Simulation summary

AuSe6Cl2 (P-1); r²SCAN+rVV10; conduction-band effective mass at 18° from [1−10]: 1.2 m_0; conduction-band effective mass at 18° from the normal to the (001) plane: 2.5 m_0; conduction-band effective mass at 24° from [110]: 20 m_0
Rb6InP3 (P1); r²SCAN+rVV10; conduction-band effective mass at 4° from [1−10]: 0.22 m_0; conduction-band effective mass at 3° from [110]: 0.23 m_0; conduction-band effective mass at 3° from the normal to the (001) plane: 0.35 m_0
cattiite (Mg3(PO4)2·22H2O); r²SCAN+rVV10; effective electron mass at 3° to the c direction: 0.53 m_0; effective mass of electrons in the plane perpendicular to that direction: 0.51 m_0
F4Na2O2W (Pbcn, no. 60); DFT-r2SCAN; electron effective mass along the c axis: 6.8 m_0; conduction-band effective mass along a: 8.9 m_0
Cs3Ru2Cl9 (P63/mmc); r²SCAN+rVV10; electron effective mass in the ab plane: 32 m_0
Cs3AtO4 (Imm2); r²SCAN+rVV10; conduction-band effective mass along a: 0.81 m_0; electron effective mass along the c axis: 1.1 m_0; effective electron mass in the b direction: 4.4 m_0
BiErNa2S4 (P2/m, no. 10); DFT-r2SCAN; effective electron mass in the b direction: 0.23 m_0; conduction-band effective mass along a: 0.44 m_0; effective electron mass along c*: 4.5 m_0
FeH6Th (R-3m, no. 166); DFT-r2SCAN; electron effective mass in the ab plane: 1.1 m_0; electron effective mass along the c axis: 1.2 m_0
C14H8ClCrHgNO3 (P21, no. 4); r²SCAN+rVV10; conduction-band effective mass along a: 1.3 m_0; effective electron mass in the b direction: 18 m_0
Br2NaO4Sb3 (Amm2, no. 38); DFT-r2SCAN; effective electron mass in the b direction: 0.43 m_0; conduction-band effective mass along a: 0.53 m_0; electron effective mass along the c axis: 1.3 m_0
C2H6Ag2N12 (C2/c, no. 15); r²SCAN+rVV10; effective electron mass in the b direction: 7.8 m_0; electron effective mass along the c axis: 12 m_0
Cs3S3Sc (C2/m, no. 12); r²SCAN+rVV10; effective mass of conduction electrons along a direction inclined 2° to the reciprocal lattice vector a*: 0.84 m_0; effective electron mass at 2° to the c direction: 2.3 m_0; effective electron mass in the b direction: 4.1 m_0
18H-silicon carbide (P3m1, no. 156); DFT-r2SCAN; electron effective mass in the ab plane: 0.35 m_0; vs expt.: SiC (6H, P63mc): electron mass = 0.42 m_e (in the basal plane, geometric mean of the M-Gamma and M-K masses)
aluminum vanadate (AlVO4) (Cmcm, no. 63); DFT-r2SCAN; conduction-band effective mass along a: 3.8 m_0; effective electron mass in the b direction: 4.1 m_0; electron effective mass along the c axis: 9.4 m_0
BaCu2SiSe3S (P1); r²SCAN+rVV10; conduction-band effective mass at 15° from [01−1]: 0.36 m_0; electron effective mass at 16° from the a axis: 0.48 m_0; conduction-band effective mass at 9° from [1−1−1]: 0.54 m_0
NbSb3(PO4)6 (R3); DFT-r2SCAN; electron effective mass in the ab plane: 0.74 m_0; electron effective mass along the c axis: 0.86 m_0
H7O9P3Rb2 (P-1, no. 2); DFT-r2SCAN; effective electron mass along a direction 15° from [010]: 1.5 m_0; effective electron mass at 18° to the c direction: 2.3 m_0; effective mass of conduction electrons along a direction inclined 20° to the reciprocal lattice vector a*: 4.3 m_0
Cu2MnSe2SnTe2 (C2, no. 5); r²SCAN+rVV10; electron effective mass at 16° from the a axis: 0.088 m_0; effective electron mass in the b direction: 0.15 m_0; conduction-band effective mass at 16° from the normal to the (001) plane: 0.19 m_0
Cl6CoCsRu (C2, no. 5); r²SCAN+U+rVV10; effective electron mass along a*: 11 m_0
CdGeK2Se4 (I-42m, no. 121); r²SCAN+rVV10; electron effective mass in the ab plane: 0.48 m_0; electron effective mass along the c axis: 0.49 m_0
BaZnGeSe4 (Ama2); r²SCAN+rVV10; conduction-band effective mass along a: 0.41 m_0; effective electron mass in the b direction: 0.42 m_0; electron effective mass along the c axis: 0.46 m_0
TaOBr2Cl (C2/m); r²SCAN+rVV10; effective electron mass in the b direction: 1.5 m_0; conduction-band effective mass at 6° from the normal to the (001) plane: 5.2 m_0; electron effective mass at 6° from the a axis: 15 m_0
LiO6RuU (P-31c, no. 163); DFT-r2SCAN; electron effective mass in the ab plane: 4.1 m_0; electron effective mass along the c axis: 26 m_0
FeLi4O6Pb (C2, no. 5); r²SCAN+U; electron effective mass at 5° from the a axis: 2.8 m_0; conduction-band effective mass at 5° from the normal to the (001) plane: 3.1 m_0; effective electron mass in the b direction: 4.8 m_0